First-principles data

Sr2ZrO2Se2 in I4/mmm
functional: DFT-LDA
theoretical band gap: 1.50 eV

Rb3RhH6 in Fm-3m, 1.5 GPa
functional: DFT (r2SCAN)
theoretical band gap: 3.55 eV

AgHg2LaBi2 in P-3m1
functional: vdW-DF-C09
theoretical band gap: 0.00 eV

HfCrN in P4/nmm
functional: BLYP
theoretical band gap: 0.00 eV

Ge3Si2C in P3m1, at 8 GPa
functional: rMS-RPBEl
theoretical band gap: 0.00 eV

Sc2ZrNiCu2Al3 in Amm2, +0.75% biaxial strain parallel to (100)
functional: PBEsol+DMFT
theoretical band gap: 0.00 eV

double perovskite NaLa2TaO6, +0.8% biaxial strain parallel to (100)
functional: hybrid DFT (HSE06)
theoretical band gap: 5.63 eV

V8Ta in I4/mmm
functional: MVS
theoretical band gap: 0.00 eV

Ti4CrMoNi2 in P4/mmm
functional: hybrid DFT (HSE06)
theoretical band gap: 0.00 eV

InAlS2Se in Cmc21, +1.5% biaxial strain parallel to (010)
functional: DD-r2SCANH
theoretical band gap: 2.87 eV

CrCo4Ga3 in P4/mmm
functional: hybrid DFT (HSE06)
theoretical band gap: 0.00 eV

TaAg6Al5 in Cmmm, on the lattice of TaRu6Al5
functional: DFT (r2SCAN)
theoretical band gap: 0.00 eV

Hf2ZrTiO8 in P-42m, -1% biaxial strain parallel to (001)
functional: r2SCANh
theoretical band gap: 4.78 eV

TaSn2Se6 in C2/m
functional: DFT (r2SCAN)
theoretical band gap: 0.00 eV

Zn4NiAuGa2 in P4/mmm, same cell size and shape as Zn4NiCuGa2
functional: hybrid DFT (HSE06)
theoretical band gap: 0.00 eV

CaCoGe in P4/nmm
functional: hybrid DFT (HSE06)
theoretical band gap: 0.00 eV